First-principles data

crystal	symmetry	system	functional	remark	result
Zr2Si	I4/mcm	0.2 at.% excess Zr	r²SCAN + transition-state theory with r²SCAN vibrations	this method missed its lab check on diffusion in compounds; a lower path may exist	Arrhenius activation energy at 300 °C of the net-transport (not tracer) diffusivity of Si (along c) 1.95 eV; log10 of the net-transport (not tracer) diffusivity of Si in cm²/s at 100 °C (along c) -29.3; log10 of the net-transport (not tracer) diffusivity of Si in cm²/s at 300 °C (along c) -20.0; log10 of the net-transport (not tracer) diffusivity of Si in cm²/s at 400 °C (along c) -17.5; prefactor of the net-transport (not tracer) diffusivity of Si (along c) 0.001 cm²/s; activation volume of the net-transport (not tracer) diffusivity of Si (along c) 0.49 atomic volumes
amorphous SiO$_{2}$ with 4.1 OH/nm²	-	reaction O-H* + SiMe3Cl → O-SiMe2Cl* + CH4 (first ligand exchange), 1.45 nm² surface cell	ωB97M-V//r²SCAN+rVV10	not checked against measurements; one patch of a glass that a learned potential made	adsorption energy before reaction (negative if bound) -0.87 eV; reaction energy (from the separated reactants to the separated products) -1.73 eV; reaction energy (from the separated reactants to the adsorbed products, before desorption) -1.93 eV; desorption energy of the gaseous product 0.20 eV
Ti substituting for Al at the Σ3 (111)[1-10] symmetric tilt grain boundary in CsCl-type NiAl	-	3.52 at/nm² of solute	r²SCAN + Landauer transport	this method missed its lab check on pure metals' clean boundaries; may not be converged	specific resistance added to the clean boundary's 0.23 fΩ m²; specific resistance 0.929 fΩ m²; mean electron reflection probability 50.1 %; Landauer conductance per area 0.5389 ×10¹⁵ S/m²
clean (10-10) surface of ruthenium	-	reaction HfCl4 → HfCl3* + Cl*, 0.92 nm² supercell	rev-vdW-DF2//r²SCAN+rVV10	not checked against measurements; its electronic state is in doubt; r2SCAN+rVV10's magnetism here may be an artefact	reaction energy (from the separated reactants to the adsorbed products) -3.79 eV
N on O's site in amorphous In-Ga-Zn oxide (In:Ga:Zn = 1:3:2)	-	mean over sites	HSE	a learned potential made the glass; not checked against measurements, and a related check on crystals missed; the RPA puts such levels lower in energy	transition level below conduction band (+1/-1) 1.20 eV
amorphous InGaZnO$_{4}$ generated with a cooling rate of 270 K/ps	-	In atom (neighbours O at 2.10, 2.13, 2.15 and 2.17 Å; nearest metal Zn at 3.15 Å; 1.93 Å from the defect) with the most spin in its sphere at an O vacancy (charge +1; the missing O was bonded to 2 In, 1 Ga and 1 Zn; nearest metals In at 1.9 Å, Zn at 2.3 Å, In at 2.8 Å, Ga at 3.3 Å and Ga at 3.4 Å)	r²SCAN	not checked against measurements; a learned potential made the glass; it may ionize in a larger cell; this method's Ga and In couplings were 30 to 70% too small in two measured radicals; the isotropic part lacks core polarization; this form is never the stable one in HSE06	isotropic ¹¹⁵In hyperfine coupling 4506 MHz; principal ¹¹⁵In hyperfine value (smallest in size) 4429 MHz; principal ¹¹⁵In hyperfine value (middle in size) 4435 MHz; principal ¹¹⁵In hyperfine value (largest in size) 4654 MHz
gaseous Au(PH3)	-	name: (phosphine)gold	ωB97X-D3(BJ)	-	Au-P distance 2.339 Å
appearance of Cl⁺ from gaseous PbCl$_{2}$ under electron impact (co-products: PbCl + 2 e⁻)	-	-	ωB97M-V//ωB97X-D3(BJ)	not checked against measurements	thermochemical threshold energy at 0 K 16.35 eV